1. CsK2CuO2 (I4/mmm): r2SCAN shifted to the HSE06 gap ordinary refractive index at 589 nm 1.87, refractive index at 589 nm for light polarized along c 1.93
2. cubic La$_{7}$YAl$_{8}$O$_{24}$ (lanthanum yttrium aluminum oxide) (Pm-3m, #221): HSE bandgap calculated with spin–orbit coupling (SOC) 4.78 eV
3. tetragonal Ba$_{3}$Hf$_{2}$O$_{7}$ (barium hafnium oxide) (I4/mmm, #139): r²SCAN average Bader charge of Ba 1.55 e, average Bader charge of Hf 2.66 e, average Bader charge of O -1.43 e
4. TiRuSi (Pnma): r²SCAN CIELAB lightness L* 79, a* coordinate in CIELAB color space -1, b* value 0.00, C* (CIELAB color) 1
5. K2GeSi3O9 (P63/m): r²SCAN V$_{zz}$(K) 3.30 ×10²¹ V/m², asymmetry parameter η of the K EFG tensor 0.00, absolute value of eQV_zz/h at the potassium nucleus 4.81 MHz, position of the highest-frequency peak in the potassium NQR spectrum 2.40 MHz, V$_{zz}$(Ge) -1.29 ×10²¹ V/m², asymmetry parameter η of the Ge EFG tensor 0.00
6. monoclinic BiMnO$_{3}$ (C2/c, #15): r2SCAN+U m$_{h}$* (31° from c) 0.56 m0, hole effective mass at 31 degrees from the direction perpendicular to the bc plane 1.3 m0, hole mass along the b-axis 2.5 m0
7. tetragonal intermetallic FeRhIr (I4mm, #107): r²SCAN real relative permittivity (n² − k²) at 633 nm -21, dielectric loss factor ε″ at 633 nm wavelength 39
8. monoclinic intermetallic MgAu$_{8}$Zn$_{2}$ (C2/m, #12): r²SCAN Au 5d projected DOS at the Fermi level (states/eV per Au atom) 0.057, Zn 3d projected DOS at the Fermi level (states/eV per Zn atom) 0.005
9. orthorhombic intermetallic Ce$_{3}$Sn$_{7}$ (Cmmm, #65): r²SCAN DOS at E$_{F}$ 0.58 per eV per atom
10. cubic Sc$_{6}$TiSe$_{8}$ (scandium titanium selenide) (Fm-3m, #225): r²SCAN Sc 3d projected DOS at the Fermi level (states/eV per Sc atom) 0.63, Ti 3d projected DOS at the Fermi level (states/eV per Ti atom) 1.52, Se 4p projected DOS at the Fermi level (states/eV per Se atom) 0.051
11. Ba2Ag3Zn4Ga (P-4m2): r²SCAN average Bader charge of Ba 1.26 e, average Bader charge of Ag -0.61 e, average Bader charge of Zn -0.09 e, average Bader charge of Ga -0.35 e
12. monoclinic intermetallic Sr$_{2}$Pd$_{2}$Sn (C2/c, #15): r²SCAN average volume of strontium atoms by Bader partitioning 20.1 Å3, average volume of palladium atoms by Bader partitioning 27.7 Å3, average volume of tin atoms by Bader partitioning 32.1 Å3
13. monoclinic intermetallic SrSnBi (Cm, #8): r2SCAN+rVV10 width of the hyperbolic region 0.00 eV, average interband contribution to Im(ε) in the 800–2500 nm range 39
14. orthorhombic Sr$_{2}$MgBiSb (strontium magnesium bismuth antimonide) (Cmc2$_{1}$, #36): r2SCAN+rVV10 cell volume per atom 34.3 Å3/atom
15. cubic TiFe$_{22}$B$_{6}$ (titanium iron boride) (Fm-3m, #225): r²SCAN titanium 3d occupation number per atom 2.9, occupied Ti 3d band centre relative to E$_{F}$ -2.48 eV, iron 3d occupation number per atom 6.7, occupied Fe 3d band centre relative to E$_{F}$ -2.77 eV, boron 2p occupation number per atom 2.9, occupied B 2p band centre relative to E$_{F}$ -4.41 eV
16. monoclinic C$_{16}$H$_{17}$NSi (P2$_{1}$/m, #11): r2SCAN+rVV10 electron band mass 1.80 m0